Calculated properties

The reaction Si-CH3 + H2S → Si-SH + CH4 of one molecule with one Si-CH3 bond in hydrogenated amorphous silicon carbon nitride (SiCN:H) with 39 at.% H (model composition Si₃₆N₂₂C₂₈H₅₄) (bare network before the molecule enters, at one typical 1.86 Å bond between the target Si center with 2 N and 2 C ligands and a leaving C connected to 3 H and 1 Si at 110, 111 and 112 degrees to that bond) was studied in r²SCAN+rVV10 (remark: the glass is a bond-switching model), where its Bader effective charge of the Si being attacked equals 2.98 e and its Bader effective charge of the departing C atom equals -0.79 e.